Simulation summary

Within DFT-r2SCAN, intermetallic Nb3Fe7CoAl (space group P3m1) (remark: not the ground state) is found to have a density of states within about 0.4 eV of the Fermi energy of 0.786 states/eV per atom, a DOS spin polarization near EF of 18.88 % and a max. atomic spin moment ms of 2.563 Bohr magnetons.
Within PET-OMat-S (machine-learned potential), Ca4Mg (space group P-421c) is found to have a cell volume per atom of 39 Å³ per atom.
The (001) facet of strontium rhodium arsenide (SrRhAs) (space group P213) (film thickness 9.7 Å) was studied in MACE-MPA-0 (machine-learned potential), where its surface energy σ equals 0.7 J m-2.
titanium vanadium silicide (Ti2V3Si4) (space group P21/c) was studied in DFT-r2SCAN, where its cell volume per atom equals 14 Å³ per atom.
Within HSE12s, a neutral Mo vacancy in MnMoP2 (space group P63/mmc) (32-atom cell) is found to have a density of states within about 0.4 eV of the Fermi energy of 0.389 states/eV per atom, a DOS spin polarization near EF of -32.10 %, a total magnetization of the cell of 24.98 Bohr magnetons and a max. atomic spin moment ms of 3.517 Bohr magnetons.
Within LAK, Cs2HKO8Se2 (space group C2/m) is found to have an electron band mass of 0.50 mₑ.
an intermetallic Ca3Pd2Au7(100) slab (space group C2/m) (film thickness 4.5 Å) was studied in DFT-r2SCAN, where its mean nearest-neighbour distance equals 2.771 Å, its geometric slab thickness excluding atomic radii equals 2.860 Å and its shortest interatomic distance d_min equals 2.635 Å.
Within DFT-r2SCAN, an intermetallic MnFe3Co2(010) slab (space group Cmmm) (film thickness 17.9 Å) is found to have a net spin moment of 2.5 Bohr magnetons per atom.
Within DFT-r2SCAN, the point defect Ge_Al in strontium aluminum sulfide (SrAl2S4) (space group Cccm) (sublattice concentration 1/12) is found to have a total magnetization of the cell of 1 Bohr magnetons and a max. atomic spin moment ms of 0.197 Bohr magnetons.
Within DFT-HSE06, the neutral point defect Vac_Cu (site 3 of 3) in intermetallic AgCu7 (space group Cmmm) (supercell size: 32 atoms, chemical potential limit: Cu-rich) (remark: doubtful: it includes the strain energy of another functional's geometry) is found to have an E_f of 0.8 eV.
intermetallic SrPt4Ga2 (space group P42/mnm) was studied in DFT-PBEsol, where its elastic modulus C33 equals 255.0 GPa, its elastic modulus C44 equals 68.08 GPa, its isotropic Poisson ratio (VRH) equals 0.331, its polycrystalline longitudinal sound velocity equals 4.187 km s⁻¹, its polycrystalline shear wave velocity equals 2.106 km s⁻¹ and its Debye temperature from elastic constants equals 271.3 K.
The neutral point defect Vac_P (site 4 of 8) in indium gallium aluminum phosphide (In3Ga2Al3P8) (space group Pm) (32-atom host supercell) was studied in DFT-r2SCAN, where its mean radial shift ⟨Δr⟩ of the defect's first neighbours (negative if inward) equals -0.120 Å and its maximum host-atom displacement equals 0.392 Å.